DFT results

HSE06+D3 run on VSe2H, sheet, two layers, turned 180°, Se over Se finished: theoretical minimum direct band gap = 2.569 eV, interlayer binding energy of the bilayer = 0.269 J m⁻²
HSE06+D3 run on GeP, sheet, two layers, parallel, P over a deeper P finished: theoretical minimum direct band gap = 2.551 eV, interlayer binding energy of the bilayer = 0.199 J m⁻²
LDA (VWN) run on Po2Bi2S, ultrathin sheet, two layers, parallel, Po over Po finished: theoretical minimum direct band gap = 0.563 eV
HSE12s run on ZnSnO3 (zinc metastannate), ultrathin sheet, two layers, parallel, O over O finished: theoretical minimum direct band gap = 0.153 eV